First-principles data

We ran DFT-r2SCAN on the 16 O atoms (those within 4 Å of the defect) at an O vacancy holding one H (charge -1; as H on metal; the missing O was bonded to 2 Ga; nearest metals Ga at 1.9 Å, Ga at 2.3 Å, Zn at 2.6 Å, Ga at 2.9 Å and Zn at 3.0 Å) in amorphous In-Ga-Zn oxide (In:Ga:Zn = 1:4:1) (remark: not checked against measurements; a learned potential made the glass; metals trap two of the electrons, and in HSE06 such forms are almost never as stable as charge +1; without the cell's charged background, about 0.2 eV higher per unit of positive charge) and found that its initial-state contribution to the mean oxygen 1s binding-energy shift from the same atoms in the absence of the defect is -0.15 eV.

We ran rev-vdW-DF2 on SiH2Cl2 coadsorbed with a pre-existing CH3 adlayer (10.3 per nm²) on Si-terminated C54-TiSi2(111) (1.36 nm² surface supercell) (remark: the surface itself rearranges; the layer rearranges into a lower form than its reference; an adsorbed state may be short-lived; the layer has a lower arrangement that the search missed; may include a further rebuilding of the surface) and found that its total net Bader charge summed over the adsorbate atoms is -0.01 e, its work-function difference between the surface with and without the adsorbate is 0.26 eV and its harmonic ν_max of the adsorbate is 2215 1/cm.

We ran optB88-vdW//rev-vdW-DF2 on Al(N(CH3)2)3* + CuI* → Al(N(CH3)2)3I* + Cu* on the Al/Cu-terminated (101) surface of θ-CuAl2 (remark: the same calculation in rev-vdW-DF2 missed its lab check; the path may rise further; only an estimate, as no saddle converged) and found that its ETS − EIS, with the reactants adsorbed separately as the initial state is 1.10 eV.

We ran HISS on tin substituting for yttrium (Sn_{Y}) in cubic yttrium oxide (Ia-3, No. 206) (at the Y site with 6 O neighbors (average distance 2.28 Å), spin moment 0 μB in the -1 charge state and 1 μB in the -2 charge state) (remark: one charge is never the lowest (negative U); such values missed their lab check) and found that its vertical photoionisation energy for electron release from charge state -2 is 1.93 eV.

When the etch step Br2(g) → Br (on a further Ge) + Br (on the site's own Ge), with the surface's Ge-Ge and Ge-Ge parted, and Ge-H formed (the first reaction of Br2 near the Ge-Ge chain bond of (*Ge)(*GeH)2GeH) on (110)-oriented germanium in which every top surface atom carries one H atom (1.36 nm² supercell) is calculated with transition-state theory on HSE06-D3(BJ)//r2SCAN+rVV10 (remark: r2SCAN+rVV10 missed its lab check on barriers; another bond may react more easily), the log10 of the rate of passage through the TS in s⁻¹ per free site from the gas-phase reactant at 1 Torr and 25 °C is -7.4, the log10 of the rate of passage through the TS in s⁻¹ per free site from the gas-phase reactant at 1 Torr and 250 °C is -2.9, the log10 of the rate of passage through the TS in s⁻¹ per free site from the gas-phase reactant at 1 Torr and 600 °C is -0.3, the log base 10 of the per-second reaction rate constant of the adsorbed species at 25 °C is -3.0, the log base 10 of the per-second reaction rate constant of the adsorbed species at 250 °C is 4.1 and the log base 10 of the per-second reaction rate constant of the adsorbed species at 600 °C is 7.8.

We ran RPBE on manganese segregated at the Rh(111)∥N-terminated wz-AlN(000-1) coincidence interface (interfacial solute density of one atom per 0.75 nm², 4:3 surface cells in coincidence at 30°, AlN side strained by -0.1% and -0.1%) (remark: the same calculation in r2SCAN missed its lab check; an idealized interface, with no sites tried inside the AlN) and found that its Rice-Wang change in cleavage work per impurity atom (negative when embrittling), impurity left on the Rh side of the cleaved interface is 0.33 eV.

When a 4-layer stack of MoSi2N4 in AbBcBbA CaAbAaC AbBcBbA BcCaCcB stacking (stacking listed bottom to top, anions in uppercase) is calculated with DFT (LDA) (remark: not checked against measurements), the interlayer gap d between layers 1 and 2 from the bottom, measured between facing atomic planes is 2.997 Å, the interlayer gap d between layers 2 and 3 from the bottom, measured between facing atomic planes is 2.995 Å and the interlayer gap d between layers 3 and 4 from the bottom, measured between facing atomic planes is 2.998 Å.

When the gas-phase ligand exchange via proton transfer ZrF4 + CH3CH(CH3)OH → Zr(CH3CH(CH3)O)F3 + HF is calculated with r2SCAN-D4//ωB97X-D3(BJ) (remark: the same calculation in ωB97M-V missed its lab check on activation energies; the saddle lies below the separated products), the ΔH‡ (298 K, singlet path, vs. separated reactants) is -15.6 kJ/mol.